DFT results

r2SCAN meta-GGA gives Cs2AgCuBr5Cl (I4mm) an energy of mixing ΔE$_{mix}$ (reference states: Cs$_{2}$AgCuBr$_{6}$ and Cs$_{2}$AgCuCl$_{6}$, both in space group I4/mmm) of 2.582 meV per atom.